Simulation summary

rev-vdW-DF2 run on Ti(N(CH3)2)2(NH)Cl adsorbed on N/Ti-terminated TiN(100) finished: d_min(Ti–N), adsorbate Ti to surface N = 1.95 Å, d_min(Ti_ads-Ti_surf) = 2.84 Å, d_min(N–Ti), adsorbate N to surface Ti = 2.03 Å, d_min(Cl–Ti), adsorbate Cl to surface Ti = 2.57 Å, longest Ti-N bond length in the adsorbate = 2.19 Å, carbon–nitrogen bond length in the adsorbate = 1.47 Å